Computed values

one N atom replacing one O atom in a-InGaZnO₄ at a reduced density of 5.24 g/cm³, O site originally coordinated by two Zn at 2.02 and 2.04 Å and two In at 2.22 and 2.23 Å by r2SCAN (remark: a learned potential made the glass; not checked against measurements, and a related check on crystals missed; one site in one model; includes a lasting rearrangement of the glass) => (+1/-1) CTL above the VBM 0.76 eV
clean (111) surface of copper, bis(ethylcyclopentadienyl)ruthenium adsorbed on a full inhibitor layer of iodoethane (bound by EtI → C2H5* + I*; 2.7 per nm²), less one molecule per cell,, 1.48 nm² surface unit cell by transition-state theory on rev-vdW-DF2//r2SCAN+rVV10 (remark: not checked against measurements; with estimated vibrations) => Arrhenius desorption activation energy of the intact molecule at 250 °C 0.82 eV, common logarithm of k_des in s⁻¹ for the molecularly adsorbed species leaving intact at 150 °C 8.5, common logarithm of k_des in s⁻¹ for the molecularly adsorbed species leaving intact at 250 °C 10.4, common logarithm of k_des in s⁻¹ for the molecularly adsorbed species leaving intact at 350 °C 11.6
methylated amorphous SiO₂ as a model for SiOCH, with 2.8 Si–CH₃ nm⁻² and 1.4 OH nm⁻², reaction [C5H9O2]* + Ru(tmm)(CO)3 → [C5H9O2]Ru(tmm)(CO)2* + CO (Ru(tmm)(CO)3 = tricarbonyl(trimethylenemethane)ruthenium) at a full inhibitor layer of pivalic acid (bound by tBuCOOH + OH* → C5H9O2* + H2O; 0.7 per nm²), 1.45 nm² surface unit cell by ωB97M-V//r2SCAN+rVV10 (remark: not checked against measurements; an unconfirmed saddle; one patch of a glass that a learned potential made; the slab may have a lower form) => energy of the transition state with respect to the separated reactants 1.31 eV, activation energy from the adsorbed state 1.90 eV
initially bare monoclinic HfO2(-111), after adsorbing 10.7 HBr per nm², 1.31 nm² cell by r2SCAN+rVV10 (remark: a rebuilt layer, which a real surface needn't reach; from a provisional projection) => ICOHP_avg,before of retained O–Hf back bonds for surface O that ends up bonded to 1 added H -4.36 eV, average O-Hf back-bond ICOHP after surface modification (unbroken bonds, surface O with 1 added H) -3.32 eV
elemental silicon (Si), N_Si–Hᵢ center, charge 0, C3v symmetry, local vibrational mode: the 2nd highest of 3, 2-fold degenerate by r2SCAN => isotopic shift in harmonic frequency on replacing the defect's ¹⁴N with ¹⁵N -17.4 cm-1
clean RuAl(110), C atom (bonded to O and S, and to 2 Ru of the surface) of intact adsorbed COS, surface coverage 1.00 nm⁻² by RPBE ΔSCF on r2SCAN+rVV10 geometries (remark: not checked against measurements; at best metastable, as a reacted form is lower) => binding-energy shift ΔEb of the C 1s photoemission peak after adding the work function of the surface without adsorbates, taking C attached to O and S in gas-phase COS as zero -5.04 eV
alpha-aluminium oxide, Cu_Al, charge -1, spin 1/2, about C1 symmetry, nucleus: Cu with 6 O at 1.92 to 2.16 Å, part of the defect and with the most spin by HSE06 (remark: transition-metal guests' couplings missed their lab check; much of the isotropic part may be the PAW potential's error; the orbital term is left out, and may be large) => ⁶³Cu isotropic hyperfine constant -242 MHz
reaction of TaI₅ with SiH₄ to form Ta(SiH₃)I₄ and HI in the gas phase by ωB97M-V//ωB97X-D3(BJ) => Eckart tunneling coefficient of the highest-lying transition state at 100 °C 1, Eckart tunneling coefficient of the highest-lying transition state at 200 °C 1, Eckart tunneling coefficient of the highest-lying transition state at 300 °C 1, Eckart tunneling coefficient of the highest-lying transition state at 400 °C 1